GGA-PBEsol gives the C54 TiSi2(001) / 11.9 F atoms per nm² / C54 TiSi2(001) junction (listed from the bottom up, close-packed rows parallel, with a the shortest axis and c the longest) (remark: the same calculation in r2SCAN missed its lab check; an idealized interface; the parted faces rebuild; a lower structure may exist) a work of separation at the weakest cut of 0.48 J/m2.
RPBE gives Σ3 [1-10] tilt ATGB in fcc Ir with (441) and (225) terminating planes (remark: not checked against measurements) a work of separation of 4.28 J/m2.
GGA-PBEsol gives the Σ9 (111)/(-1-15)[1-10] asymmetric tilt grain boundary in rock-salt MgO (remark: not checked against measurements) a work of separation of 1.64 J/m2.
GGA-PBEsol gives the Σ11 (995)/(-3 -3 13) ATGB (tilt axis [1-10]) in fcc-Al (remark: not checked against measurements; a lower structure may exist) a work of separation of 1.83 J/m2.